DFT results

Within r2SCAN, tetragonal Na₂ZnCl₄ [I4̄2m] is found to have a mass density of 1.97 g cm⁻³, an energy relative to competing phases of 61 meV/atom and an E_coh per atom of 3.01 eV per atom. costibite CoSbS was studied in r2SCAN, where its mass density equals 6.92 g cm⁻³, its energy relative to competing phases equals 10 meV/atom, its E_coh per atom equals 3.77 eV per atom and its Fermi-level density of states equals 0.04 per eV per atom. In experiments on CoSbS (Pmn21), the density is 6.87 g/cm³ (marcasite type, 298 K, ordered, mineral costibite, X-ray density).